First-principles data

- InGaZnO$_{4}$ with an amorphous structure, O atom (bonded to 1 In and 2 Ga; 3.83 Å from the defect) at interstitial H (charge +1; as a hydroxyl; nearest metals Zn at 2.3 Å, Ga at 2.4 Å, Zn at 2.8 Å, In at 3.0 Å and Ga at 3.1 Å): DFT (r2SCAN) (remark: not checked against measurements; a learned potential made the glass; the structure isn't a minimum in HSE06; includes a lasting rearrangement of the glass; without the cell's charged background, about 0.2 eV higher per unit of positive charge; with the core hole its sign may differ) initial-state chemical shift of the O 1s binding energy from its mean in the defect-free film 0.60 eV, initial-state O 1s core-level binding energy shift relative to the same atom in the defect-free structure 0.16 eV
- amorphous SiO$_{2}$ surface with an OH density of 4.1 nm⁻², reaction O-H* + Ta(NtBu)(NMe2)3 → O-Ta(NtBu)(NMe2)2* + HNMe2 (Ta(NtBu)(NMe2)3 = (tert-butylimido)tris(dimethylamido)tantalum), 1.45 nm² cell: r²SCAN+rVV10 (remark: not checked against measurements; one patch of a glass that a learned potential made; the slab has a lower form) energy of the adsorbed products relative to the separated reactants -2.13 eV, ΔE$_{r}$ for non-interacting reactants going to non-interacting products -1.34 eV, overall reaction energy, separated reactants to separated products (annealed surface) -1.51 eV, desorption energy of the gaseous by-product 0.79 eV
- B–B pair (neutral atoms, isolated), lowest electronic state found, relative to the separate atoms: scalar-relativistic ωB97M-V (remark: not checked against measurements) interatomic potential energy U(r) at r = 0.05 Å 5357.8 eV, interatomic potential energy U(r) at r = 0.07 Å 3455.4 eV, interatomic potential energy U(r) at r = 0.1 Å 2108.1 eV, interatomic potential energy U(r) at r = 0.125 Å 1516.7 eV, interatomic potential energy U(r) at r = 0.15 Å 1139.4 eV, interatomic potential energy U(r) at r = 0.2 Å 691.5 eV
- gas-phase dissociation Hf(OMe)3(SMe) → Hf(OMe)3 + SMe: r²SCAN-D4//ωB97X-D3(BJ) (remark: not checked against measurements) D_0 3.76 eV
- cyclo[BBB](ad) → BBB(ad) isomerization at the Mo(110) surface: harmonic transition-state theory on rev-vdW-DF2 (remark: this method missed its lab check on barriers) log10(k$_{1}$/s⁻¹), forward step, T = 200 °C 12.1, log10(k$_{1}$/s⁻¹), forward step, T = 300 °C 12.3, log10(k$_{1}$/s⁻¹), forward step, T = 400 °C 12.4, 300 °C reverse rate constant, log10(k/s⁻¹) 4.2
- elementary step AlH$_{3}$(N(CH$_{3}$)$_{3}$)* → AlH$_{2}$(N(CH$_{3}$)$_{3}$)* + H* over the W(110) slab: r²SCAN+rVV10//rev-vdW-DF2 (remark: the same calculation in rev-vdW-DF2 missed its lab check; it probably has a faster way to split) activation barrier relative to the adsorbed reactant 0.09 eV, transition-state energy referenced to the vapour-phase reactant -4.33 eV
- amorphous In-Ga-Zn oxide (In:Ga:Zn = 1:3:2), H atom (neighbours Ga at 1.69 Å (which has 3 O), Ga at 1.77 Å (3 O); nearest O at 2.50 and 2.57 Å) at an O vacancy holding one H (charge +1; as H on metal; the missing O was bonded to 3 Ga; nearest metals Ga at 1.7 Å, Ga at 1.9 Å, Ga at 2.0 Å, Zn at 3.5 Å and Zn at 3.5 Å): HSE06 on r²SCAN geometries (remark: such values missed their lab check, which had only other elements; a learned potential made the glass) ²H QCC (C_Q) 0.072 MHz, quadrupolar asymmetry parameter η$_{Q}$ 0.20
- carbon interstitial at the coincident-site interface joining RuAl(110) to the N-terminated TiN(111) face, one solute atom per 1.64 nm², matched at 13:21 surface cells, rotated by 11.3°, TiN strained by 1.7% and -1.2%: DFT (r2SCAN) (remark: this method missed its lab check; an idealized interface, with no sites tried inside the TiN; the host has moments that may be an artifact) free-surface minus interface segregation energy per solute atom (Rice-Wang, negative = embrittling), with the solute on the RuAl fracture surface -0.77 eV, change in work of separation per unit area, solute on the RuAl fracture surface -0.08 J/m²